DFT results

[r²SCAN + Boltzmann transport with a constant mean free path] hafnium copper germanide (Hf3Cu4Ge2) in P-62m, No. 189, r²SCAN geometry (remark: not checked against measurements): transverse orbital magnetoresistance Δρ/ρ (averaged over three axes, with field times mean free path at 100 T nm) = 2.2 %, transverse orbital magnetoresistance Δρ/ρ (averaged over three axes, with field times mean free path at 1000 T nm) = 63 %, longitudinal orbital magnetoresistance Δρ/ρ (averaged over three axes, with field times mean free path at 100 T nm) = 0.85 %, longitudinal orbital magnetoresistance Δρ/ρ (averaged over three axes, with field times mean free path at 1000 T nm) = 13 %
[r²SCAN + Boltzmann transport with a constant mean free path] L21 Cu2ZrIn, r²SCAN geometry (remark: not checked against measurements): transverse orbital magnetoresistance Δρ/ρ (averaged over three axes, with field times mean free path at 100 T nm) = 0.20 %, transverse orbital magnetoresistance Δρ/ρ (averaged over three axes, with field times mean free path at 1000 T nm) = 11 %, longitudinal orbital magnetoresistance Δρ/ρ (averaged over three axes, with field times mean free path at 100 T nm) = 0.27 %, longitudinal orbital magnetoresistance Δρ/ρ (averaged over three axes, with field times mean free path at 1000 T nm) = 14 %
[r²SCAN + spin-orbit coupling + Boltzmann transport with a constant mean free path] Ta2Si in I4/mcm, r2SCAN structure (remark: not checked against measurements): transverse orbital magnetoresistance Δρ/ρ (averaged over three axes, with field times mean free path at 100 T nm) = 1.4 %, transverse orbital magnetoresistance Δρ/ρ (averaged over three axes, with field times mean free path at 1000 T nm) = 52 %, longitudinal orbital magnetoresistance Δρ/ρ (averaged over three axes, with field times mean free path at 100 T nm) = 0.77 %, longitudinal orbital magnetoresistance Δρ/ρ (averaged over three axes, with field times mean free path at 1000 T nm) = 15 %
[LAK + Boltzmann transport with a constant mean free path] cubic Laves phase LaPt2, r²SCAN geometry (remark: not checked against measurements): transverse orbital magnetoresistance Δρ/ρ (averaged over three axes, with field times mean free path at 100 T nm) = 1.6 %, transverse orbital magnetoresistance Δρ/ρ (averaged over three axes, with field times mean free path at 1000 T nm) = 60 %, longitudinal orbital magnetoresistance Δρ/ρ (averaged over three axes, with field times mean free path at 100 T nm) = 0.61 %, longitudinal orbital magnetoresistance Δρ/ρ (averaged over three axes, with field times mean free path at 1000 T nm) = 13 %
[HSE06 + Boltzmann transport with a constant mean free path] D019 WIr3, r²SCAN geometry (remark: not checked against measurements): transverse orbital magnetoresistance Δρ/ρ (averaged over three axes, with field times mean free path at 100 T nm) = 0.93 %, transverse orbital magnetoresistance Δρ/ρ (averaged over three axes, with field times mean free path at 1000 T nm) = 27 %, longitudinal orbital magnetoresistance Δρ/ρ (averaged over three axes, with field times mean free path at 100 T nm) = 0.27 %, longitudinal orbital magnetoresistance Δρ/ρ (averaged over three axes, with field times mean free path at 1000 T nm) = 6.3 %
[HSE06 + Boltzmann transport with a constant mean free path] SrAg2 intermetallic in Imma, No. 74, r2SCAN-relaxed structure, a < b < c (remark: not checked against measurements): transverse orbital magnetoresistance Δρ/ρ (averaged over three axes, with field times mean free path at 100 T nm) = 2.2 %, transverse orbital magnetoresistance Δρ/ρ (averaged over three axes, with field times mean free path at 1000 T nm) = 51 %, longitudinal orbital magnetoresistance Δρ/ρ (averaged over three axes, with field times mean free path at 100 T nm) = 1.3 %, longitudinal orbital magnetoresistance Δρ/ρ (averaged over three axes, with field times mean free path at 1000 T nm) = 18 %
[LAK + Boltzmann transport with a constant mean free path] pyrite-type silicon diphosphide, r²SCAN geometry (remark: not checked against measurements): transverse orbital magnetoresistance Δρ/ρ (averaged over three axes, with field times mean free path at 100 T nm) = 3.2 %, transverse orbital magnetoresistance Δρ/ρ (averaged over three axes, with field times mean free path at 1000 T nm) = 130 %, longitudinal orbital magnetoresistance Δρ/ρ (averaged over three axes, with field times mean free path at 100 T nm) = 0.54 %, longitudinal orbital magnetoresistance Δρ/ρ (averaged over three axes, with field times mean free path at 1000 T nm) = 6.3 %
[PBEsol + Boltzmann transport with a constant mean free path] sodium thallide in Fd-3m, No. 227, r²SCAN geometry (remark: not checked against measurements; the lattice has imaginary phonons at 295 K in one or more functionals): transverse orbital magnetoresistance Δρ/ρ (averaged over three axes, with field times mean free path at 100 T nm) = 3.0 %, transverse orbital magnetoresistance Δρ/ρ (averaged over three axes, with field times mean free path at 1000 T nm) = 84 %, longitudinal orbital magnetoresistance Δρ/ρ (averaged over three axes, with field times mean free path at 100 T nm) = 1.9 %, longitudinal orbital magnetoresistance Δρ/ρ (averaged over three axes, with field times mean free path at 1000 T nm) = 38 %